{"compound": "CaFeOS", "space_group": "P21", "method": "DFT (r2SCAN)", "formation enthalpy [eV atom⁻¹]": -1.91}
{"compound": "Zr2InSn", "space_group": "P4/mmm", "method": "DFT (r2SCAN)", "formation enthalpy [eV atom⁻¹]": -0.44}
{"compound": "Al1 Ru1 Sc2", "space_group": "Fm-3m", "method": "DFT (r2SCAN)", "formation enthalpy [eV atom⁻¹]": -0.57}
{"compound": "Cd2Pb2SSe3", "space_group": "P3m1", "method": "hybrid DFT (HSE06)", "formation enthalpy [eV atom⁻¹]": -0.57}
{"compound": "Al1 Ga2 N1 Sb2", "space_group": "Imm2", "method": "r²SCAN+SOC", "formation enthalpy [eV atom⁻¹]": -0.20}
{"compound": "CuGa7", "space_group": "Fm-3m", "method": "PET-OMat-S (machine-learned potential)", "formation enthalpy [eV atom⁻¹]": 0.06}
{"compound": "magnesium hexafluorostannate", "space_group": "R-3", "method": "DFT (r2SCAN)", "formation enthalpy [eV atom⁻¹]": -2.79}
{"compound": "ordered HgTe0.75Se0.25", "space_group": "P-43m", "method": "hybrid DFT (HSE06)", "formation enthalpy [eV atom⁻¹]": -0.27}
{"compound": "Br1 Cl1 Lu1 O2 Sc1", "space_group": "Pmm2", "method": "r²SCAN+D3(BJ)", "formation enthalpy [eV atom⁻¹]": -3.26}
{"compound": "Hf3AgCu2", "space_group": "P4/mmm", "method": "SevenNet-l3i5 (machine-learned potential)", "formation enthalpy [eV atom⁻¹]": -0.07}
{"compound": "Cd1 Ga4 Mg1 O8", "space_group": "F-43m", "method": "DFT (r2SCAN)", "formation enthalpy [eV atom⁻¹]": -2.10}
{"compound": "La2 Li1 Mg3 Pd4", "space_group": "C222", "method": "DFT-PBEsol", "formation enthalpy [eV atom⁻¹]": -0.59}
{"compound": "As1 S3 Sc1 Se1", "space_group": "P1", "method": "DFT (r2SCAN)", "formation enthalpy [eV atom⁻¹]": -0.79}
{"compound": "In2GaAlSb4", "space_group": "I-4", "method": "PET-MAD-S 1.6 (machine-learned potential)", "formation enthalpy [eV atom⁻¹]": -0.24}
{"compound": "Au2 Hf1 Mg1", "space_group": "P4/mmm", "method": "DFT-PBEsol", "formation enthalpy [eV atom⁻¹]": -0.54}
{"compound": "N1 Nd3 Sr1", "space_group": "Pm-3m", "method": "DFT-PBEsol", "formation enthalpy [eV atom⁻¹]": -0.37}
{"compound": "V4SiTe8", "space_group": "F-43m", "method": "SevenNet-l3i5 (machine-learned potential)", "formation enthalpy [eV atom⁻¹]": -0.30}
{"compound": "Y2InTaO7", "space_group": "Ama2", "method": "DFT (LDA)", "remark": "doubtful: it includes the strain energy of another functional's geometry", "formation enthalpy [eV atom⁻¹]": -3.32}
{"compound": "Y2AgCu", "space_group": "P4/mmm", "method": "DFT (r2SCAN)", "formation enthalpy [eV atom⁻¹]": -0.27}
{"compound": "TiCu3In2", "space_group": "P4/mmm", "method": "hybrid DFT (HSE06)", "remark": "doubtful: it includes the strain energy of another functional's geometry", "formation enthalpy [eV atom⁻¹]": -0.03}
{"compound": "Hf1 Pt2 Zn1", "space_group": "P4/mmm", "method": "DFT (r2SCAN)", "formation enthalpy [eV atom⁻¹]": -0.79}
{"compound": "As4 Ga1 Sb3", "space_group": "P-3m1", "method": "SevenNet-l3i5 (machine-learned potential)", "formation enthalpy [eV atom⁻¹]": 0.10}
{"compound": "Ca1 Lu1 Zn1", "space_group": "I4mm", "method": "WC", "formation enthalpy [eV atom⁻¹]": -0.13}
{"compound": "In5GaAs4Sb2", "space_group": "C222", "method": "DFT (r2SCAN)", "formation enthalpy [eV atom⁻¹]": -0.32}
{"compound": "S6 Sn1 Ta1 Zr1", "space_group": "P3m1", "method": "vdW-DF-cx", "remark": "doubtful: it includes the strain energy of another functional's geometry", "formation enthalpy [eV atom⁻¹]": -1.11}
{"compound": "O6 S1 Si1 Sr1", "space_group": "P312", "method": "SevenNet-l3i5+D3(BJ) (machine-learned potential)", "formation enthalpy [eV atom⁻¹]": -2.08}
{"compound": "Be4 Mg2 S5 Se1", "space_group": "P1", "method": "DFT (r2SCAN)", "formation enthalpy [eV atom⁻¹]": -1.28}
{"compound": "Ta2W3IrAl2", "space_group": "P4mm", "method": "rSCAN", "remark": "doubtful: it includes the strain energy of another functional's geometry", "formation enthalpy [eV atom⁻¹]": -0.15}
{"compound": "GaAl6As5Bi2", "space_group": "R3m", "method": "DFT (LDA)", "remark": "doubtful: it includes the strain energy of another functional's geometry", "formation enthalpy [eV atom⁻¹]": -0.26}
{"compound": "NiCoGe2Si2", "space_group": "R3m", "method": "r²SCAN+rVV10", "formation enthalpy [eV atom⁻¹]": -0.24}
{"compound": "Ba1 Ge1 Si1 Zn2", "space_group": "Imm2", "method": "DFT (r2SCAN)", "formation enthalpy [eV atom⁻¹]": -0.29}
{"compound": "Ga3AlP4", "space_group": "P3m1", "method": "DFT (LDA)", "formation enthalpy [eV atom⁻¹]": -0.47}